DFT results

Au₄Mg₃Zn₄ [Immm, orthorhombic]; DFT (r2SCAN); ρλ product along the least favorable axis: 13.7 ×10⁻¹⁶ Ω m²
Ge₃Hf₃Nb₂ [P6₃/mcm, hexagonal]; DFT (r2SCAN); ρλ product along the least favorable axis: 28.1 ×10⁻¹⁶ Ω m²
Fe3CoPd4 [C2/m]; DFT (r2SCAN); ρλ product along the least favorable axis: 13.5 ×10⁻¹⁶ Ω m²; transport spin polarisation: 62 %
Ag₂Zn [P-62m, hexagonal]; DFT (r2SCAN); ρλ product along the least favorable axis: 11.3 ×10⁻¹⁶ Ω m²
Mg₅PtRh₄ [P4/mmm, tetragonal]; DFT (r2SCAN); ρλ product along the least favorable axis: 18.0 ×10⁻¹⁶ Ω m²
Ni₃Zn [C2/m, monoclinic]; DFT (r2SCAN); ρλ product along the least favorable axis: 9.07 ×10⁻¹⁶ Ω m²; transport spin polarisation: 44 %
Al₅SiSr₅ [P-6m2, hexagonal]; DFT (r2SCAN); ρλ product along the least favorable axis: 41.0 ×10⁻¹⁶ Ω m²
GeNi₅ [Cmmm, orthorhombic]; DFT (r2SCAN); ρλ product along the least favorable axis: 13.1 ×10⁻¹⁶ Ω m²; transport spin polarisation: 47 %